Compound & System & Functional & Remark & Result \\
\hline
melt-quenched amorphous InGaZnO$_{4}$ (quench rate 270 K/ps) & Ga atom (bonded to 5 O; 3.06 Å from the defect) at an O vacancy holding two H (charge 0; as two H on metals; the missing O was bonded to 2 In, 1 Ga and 1 Zn; nearest metals Ga at 1.8 Å, In at 2.2 Å, In at 2.3 Å, Zn at 2.3 Å and In at 3.6 Å) & LAK on r²SCAN geometries & such values missed their lab check; a learned potential made the glass; the sign means little, as η is near 1 & ⁷¹Ga quadrupolar coupling constant C_Q 11.5 MHz \\
amorphous Ga2O3 & Ga atom (bonded to 4 O at 1.82 to 1.90 Å) (the lower in coupling of 2 such), defect-free, quenched sample 1 & HSE06 on r²SCAN geometries & such values missed their lab check; a learned potential made the glass & ⁷¹Ga quadrupolar coupling constant C_Q 17.0 MHz \\
amorphous 1:3:2 indium-gallium-zinc oxide & Ga atom (bonded to 4 O; 2.71 Å from the defect) at interstitial H (charge -1; as a hydroxyl; nearest metals Zn at 2.4 Å, In at 2.7 Å, Ga at 2.7 Å, Zn at 2.7 Å and In at 2.8 Å) & r2SCAN & such values missed their lab check; a learned potential made the glass; metals trap two of the electrons, and in HSE06 such forms are almost never as stable as charge +1; includes a lasting rearrangement of the glass & ⁷¹Ga quadrupolar coupling constant C_Q 10.8 MHz; asymmetry η$_{Q}$ of the quadrupole coupling tensor 0.69 \\